First-principles data

[HSE06 hybrid DFT] PdNb3Ti4 (space group Pmmm, No. 47), Ti_Nb× center (8-fold site), 32 atoms per supercell: DOS near EF (about ±0.4 eV) = 1.069 states/eV per atom
[BEEF-vdW] Pd3Sr2AsP2 (space group Immm, No. 71), Sr_Pd× center (site 1 of 4), 32 atoms per supercell: DOS near EF (about ±0.4 eV) = 0.339 states/eV per atom
[r²SCAN+D3(BJ)] Mo2TaSe3S3 (space group Cm, No. 8): DOS near EF (about ±0.4 eV) = 0.305 states/eV per atom, mixing energy relative to TaMo2Se6 and TaMo2S6 in the Cm structure = 2.442 meV/atom
[rVV10] Al2Co3Fe (space group P4/mmm, No. 123), Vac_Co× center (14-fold site), 24 atoms per supercell: DOS near EF (about ±0.4 eV) = 0.491 states/eV per atom, spin polarization near the Fermi level = -12.49 %, total magnetic moment per cell = 17.96 Bohr magnetons, largest on-site spin moment = 2.755 Bohr magnetons